DFT results

* interface model of orthorhombic Hf$_{0.5}$Zr$_{0.5}$O$_{2}$(100) on a-SiO$_{2}$, Hf atom (bonded to 6 O at 1.93 to 2.57 Å; 4.6 Å from the defect's centre; 1.4 Å into the orthorhombic Hf0.5Zr0.5O2 from the interface) at an O vacancy with added H (charge +3; 1.4 Å into the amorphous SiO2 from the interface) in a stack: PBEsol ΔSCF on HSE06 geometries (remark: atoms' shifts narrowly missed their lab check; one small model of the interface; the alloy is an ordered stand-in; includes a wider rearrangement of the stack; atoms move off their sites; the passivant doesn't stay bonded at the defect; the frozen core made Hf's shifts 21% too large in test molecules) core-level Hf 4f binding-energy shift (relative to the mean line inside the orthorhombic Hf0.5Zr0.5O2 without the defect) 0.33 eV, initial-state part of the Hf 4f shift (relative to the mean line inside the orthorhombic Hf0.5Zr0.5O2 without the defect) 0.19 eV, final-state (screening) part of the Hf 4f shift (relative to the mean line inside the orthorhombic Hf0.5Zr0.5O2 without the defect) 0.14 eV
* interface model of orthorhombic HfO$_{2}$(100) on a-SiO$_{2}$, Hf atom (bonded to 1 H at 1.95 Å and 7 O at 2.02 to 2.35 Å; bonded to the added H; 1.0 Å into the orthorhombic HfO2 from the interface) at interstitial H (charge -1; 1.1 Å into the orthorhombic HfO2 from the interface) in a stack: HSE06 ΔSCF (remark: atoms' shifts narrowly missed their lab check; one small model of the interface; the frozen core made Hf's shifts 21% too large in test molecules) core-level Hf 4f binding-energy shift (relative to the mean line inside the orthorhombic HfO2 without the defect) -0.61 eV
* monoclinic HfO$_{2}$ in P2$_{1}$/c, no. 14, Ba$_{Hf}$–Va$_{O}$ center, charge 0, on the O site with 3 Hf at 2.04 to 2.14 Å, atom: Hf with 6 O at 2.01 to 2.15 Å, 2.3 Å from the defect: HSE06 ΔSCF on r2SCAN geometries (remark: such values missed their lab check, which had only other elements; the frozen core may make Hf's shifts 10 to 20% too large) core-level Hf 4f binding-energy shift (relative to the perfect crystal) 0.34 eV